Computed values

Within HSE06-D3(BJ)//r2SCAN+rVV10, the reaction Sn-O-H* + InMe3 → Sn-O-InMe2* + CH4 (next cycle's ligand exchange; following O-H* + SnCl4 → O-SnCl3* + HCl and then O-SnCl3* + H2O → O-SnCl2(OH)* + HCl and then O-SnCl2(OH)* + H2O → O-SnCl(OH)2* + HCl and then O-SnCl(OH)2* + H2O → O-Sn(OH)3* + HCl; the grafted Sn is bonded to one O and one OH of the surface) on (101)-oriented alpha-cristobalite SiO$_{2}$ with a silanol number of 4.9 OH/nm2 (all single silanols) (1.63 nm² cell) (remark: other bonds change too; the starting surface has a lower form) is found to have a calculated thin-slab band gap with surface states for the activated complex of 4.68 eV, a calculated thin-slab band gap including surface states after the reaction and removal of any gaseous product of 4.54 eV, an energy of the slab's highest occupied state with respect to vacuum after reaction and desorption of any gaseous byproduct of -7.25 eV and a post-reaction slab LUMO (vs. vacuum, any volatile product removed) of -2.71 eV.
Within ωB97M-V//r2SCAN+rVV10, CO adsorbed on bare amorphous HfO2 (coverage 0.84 per nm², intact) (remark: not checked against measurements; one small patch, and a learned potential made the glass) is found to have an electronic adsorption energy ΔE$_{ads}$, exothermic negative of -0.71 eV.